DFT results

DFT (r2SCAN) predicts that tetragonal RbLiHgTe2 (space group I-4m2) has an elastic constant C13 of 11.35 GPa, an elastic constant C33 of 32.61 GPa, an elastic constant C44 of 6.84 GPa, a Poisson's ratio (Hill average) of 0.290, a longitudinal speed of sound in a polycrystal of 2.446 km/s and a transverse speed of sound in a polycrystal of 1.330 km/s.